DFT results

HSE06+D3(BJ) run on Zr4SnSe5Te5 (P3m1), Sb substituting for Te (site 5 of 5), 1 in 15 finished: density of states N(E) averaged over approximately EF ± 0.4 eV = 0.188 states/eV per atom
DFT-PBEsol run on tetragonal Zr2Ti4CrN7 (I4/mmm, no. 139), vanadium substitutional on Ti (site 2 of 2), 5% V (remark: not the ground state; doubtful) finished: unit-cell edge length a = 3.061 angstrom, lattice parameter c = 29.98 angstrom, average nearest-neighbor distance at the 6-coordinate dopant site = 2.161 angstrom, ΔV_atom/V_atom = -0.189 %
DFT-PBEsol run on triclinic Ti5Nb3N8 (P-1, no. 2), Mo substitutional on Nb (MoNb) (site 1 of 2), 1 in 6 finished: energy of substitution = 1.7 eV
hybrid DFT (HSE06) run on tetragonal TlS (I4/mcm, no. 140), (100) surface plane, 11.5 Å film finished: computed direct gap Eg,dir = 1.814 eV; vs measured: TlS (TlS II, α-NaFeO2 type, R-3m): optical gap = 1.0 eV (298 K, high-pressure phase retained at ambient pressure, uncertainty 0.1 eV, optical absorption)